HLE17 predicts that C12H30I4N2 (space group C2/m, no. 12) (P = 6 GPa) has a calculated VBM–CBM gap of 1.86 eV.